* SrN3Br (space group P21/m), on the lattice of SrN3Cl: r2SCAN mean distance to the nearest neighbour 1.855 Å, mean distance from the Br site to its 16 nearest neighbours 3.335 Å
* HfCu2 (space group P6/mmm), +2.25% biaxial strain in the (0001) plane, other dimensions held: r2SCAN mean distance to the nearest neighbour 2.620 Å, shortest distance from Cu to its first shell of neighbours 2.494 Å, longest distance from Cu to its first shell of neighbours 2.494 Å
* Ag2CaPb2Sc (space group P-3m1), with the lattice vectors of CaScCu2Pb2: r2SCAN mean distance to the nearest neighbour 2.830 Å, mean distance from the Ag site to its 7 nearest neighbours 2.834 Å
* rock-salt PbSe (space group Fm-3m), +3% shear strain between [110] and [001]: HSE06 mean distance to the nearest neighbour 3.086 Å, shortest distance from Se to its first shell of neighbours 3.086 Å, longest distance from Se to its first shell of neighbours 3.086 Å
* BaMgSe4Sn (space group P4/nbm), with the lattice vectors of BaMgTiSe4: r2SCAN mean distance to the nearest neighbour 2.677 Å, mean distance from the Sn site to its 4 nearest neighbours 2.541 Å
* BaIO6Rh (space group P312), shear strain of +2.25% between the [11-20] and [0001] directions: r2SCAN mean distance to the nearest neighbour 2.008 Å, shortest distance from I to its first shell of neighbours 1.912 Å, longest distance from I to its first shell of neighbours 1.914 Å
* Pb3SnTe5Zn (space group R3m), with the lattice vectors of Pb3CdSnTe5: PBEsol mean distance to the nearest neighbour 3.125 Å, mean distance from the Zn site to its 6 nearest neighbours 2.969 Å
* indium orthotantalate (space group Cmmm), with the lattice vectors of GaTaO4: HSE06 mean distance to the nearest neighbour 1.934 Å, mean distance from the In site to its 6 nearest neighbours 2.047 Å
* Be2Zn2TeSe3 (space group Pm), +2% biaxial strain in the (100) plane, other dimensions held: r2SCAN mean distance to the nearest neighbour 2.366 Å, shortest distance from Se to its first shell of neighbours 2.274 Å, longest distance from Se to its first shell of neighbours 2.526 Å
* O6Ra2SbY (space group Immm), with the lattice vectors of Ra2YBiO6: PBEsol mean distance to the nearest neighbour 2.267 Å, mean distance from the Sb site to its 6 nearest neighbours 2.040 Å
* As2Ga3Sb (space group Pmn2_1), with the lattice vectors of Al3As2Sb: r2SCAN mean distance to the nearest neighbour 2.490 Å, mean distance from the Ga site to its 4 nearest neighbours 2.532 Å
* tantalum disilicide (space group Fddd), shear strain of +2.25% between the [100] and [001] directions: r2SCAN mean distance to the nearest neighbour 2.528 Å, shortest distance from Ta to its first shell of neighbours 2.591 Å, longest distance from Ta to its first shell of neighbours 3.288 Å
* BaSrBi10 (space group C2/m), +2.25% shear strain between [010] and [100]: PBEsol mean distance to the nearest neighbour 3.219 Å, shortest distance from Sr to its first shell of neighbours 3.443 Å, longest distance from Sr to its first shell of neighbours 4.159 Å
* ScTiMo4 (space group F-43m), on the lattice of ScHfMo4: r2SCAN mean distance to the nearest neighbour 2.823 Å, mean distance from the Ti site to its 16 nearest neighbours 3.167 Å
* Mg2Zn3S4Se (space group R3m), on the lattice of Mg2Cd3S4Se: HSE06 mean distance to the nearest neighbour 2.485 Å, mean distance from the Zn site to its 4 nearest neighbours 2.509 Å
* Al3Cu5 (space group Cmmm), with the lattice vectors of Ag5Al3: PBEsol mean distance to the nearest neighbour 2.708 Å, mean distance from the Cu site to its first shell of neighbours 2.907 Å
* AsBa (space group P-62m), with the lattice vectors of BaSb: r2SCAN mean distance to the nearest neighbour 3.019 Å, mean distance from the As site to its first shell of neighbours 2.593 Å
* NTaZr (space group P4/nmm), with the lattice vectors of TaMoN: PBEsol mean distance to the nearest neighbour 2.106 Å, mean distance from the Zr site to its first shell of neighbours 2.159 Å
* molybdenum dinitride (space group P6_3/mmc), uniaxially strained by +2.4% along [1-100], zero transverse strain: r2SCAN mean distance to the nearest neighbour 1.624 Å, shortest distance from N to its first shell of neighbours 1.387 Å, longest distance from N to its first shell of neighbours 1.387 Å
* In4Al2PBi5 (space group P3m1), on the lattice of In4Al2PSb5: r2SCAN mean distance to the nearest neighbour 2.702 Å, mean distance from the Bi site to its 4 nearest neighbours 2.777 Å
* CdInPSe (space group R3m), with the lattice vectors of CdInPS: r2SCAN mean distance to the nearest neighbour 2.521 Å, mean distance from the Se site to its 4 nearest neighbours 2.609 Å
* Ti2N2S (space group P-3m1), on the lattice of Hf2N2S: r2SCAN mean distance to the nearest neighbour 2.190 Å, mean distance from the Ti site to its 4 nearest neighbours 2.075 Å
* rhombohedral indium(II) selenide, shear strain of +1.5% between the [1-100] and [0001] directions: HSE06+D3 mean distance to the nearest neighbour 2.639 Å, shortest distance from In to its first shell of neighbours 2.638 Å, longest distance from In to its first shell of neighbours 2.788 Å
* In5Sr (space group P6/mmm), shear strain of +1.12% between the [11-20] and [0001] directions: r2SCAN mean distance to the nearest neighbour 3.158 Å, shortest distance from In to its first shell of neighbours 3.005 Å, longest distance from In to its first shell of neighbours 3.935 Å
* AsBa4BiO (space group I4mm), with the lattice vectors of Ba4SbBiO: r2SCAN mean distance to the nearest neighbour 2.975 Å, mean distance from the As site to its 9 nearest neighbours 3.617 Å
* Ca2CuO4 (space group I4/mmm), with the lattice vectors of Sr2CuO4: r2SCAN mean distance to the nearest neighbour 2.095 Å, mean distance from the Ca site to its 9 nearest neighbours 2.630 Å
* chalcopyrite zinc germanium diarsenide, +3.6% biaxial (110) strain at constant perpendicular cell length: r2SCAN mean distance to the nearest neighbour 2.486 Å, shortest distance from Ge to its first shell of neighbours 2.484 Å, longest distance from Ge to its first shell of neighbours 2.512 Å
* Hf3PtRu2 (space group P4/mmm), with the lattice vectors of Hf3Ru2Ni: r2SCAN mean distance to the nearest neighbour 2.768 Å, mean distance from the Pt site to its 8 nearest neighbours 2.808 Å
* HfNb2O4 (space group I4_1/amd), with the lattice vectors of HfV2O4: r2SCAN mean distance to the nearest neighbour 2.080 Å, mean distance from the Nb site to its 6 nearest neighbours 2.175 Å
* LiNi (space group R-3m), with the lattice vectors of MgNi: r2SCAN mean distance to the nearest neighbour 2.585 Å, mean distance from the Li site to its first shell of neighbours 2.863 Å
* tantalum(V) oxide (space group Pmmn), +4.5% biaxial (001) strain at constant perpendicular cell length: r2SCAN mean distance to the nearest neighbour 1.983 Å, shortest distance from O to its first shell of neighbours 1.939 Å, longest distance from O to its first shell of neighbours 2.305 Å
* tin ditelluride (space group R-3m), with the lattice vectors of TiTe2: r2SCAN+D3(BJ) mean distance to the nearest neighbour 2.908 Å, mean distance from the Sn site to its 6 nearest neighbours 2.908 Å